{"formula": "low-density amorphous InGaZnO₄ (5.24 g/cm³)", "case": "O atom (bonded to 3 Ga; 3.75 Å from the defect) at interstitial H (charge -1; as a hydroxyl; nearest metals Zn at 2.4 Å, In at 2.6 Å, In at 3.0 Å, Ga at 3.2 Å and Ga at 3.2 Å)", "xc": "HSE06 on r2SCAN geometries", "remark": "such values missed their lab check; a learned potential made the glass; metals trap two of the electrons, and in HSE06 such forms are almost never as stable as charge +1; includes a lasting rearrangement of the glass", "oxygen-17 quadrupolar coupling C_Q [MHz]": 6.61}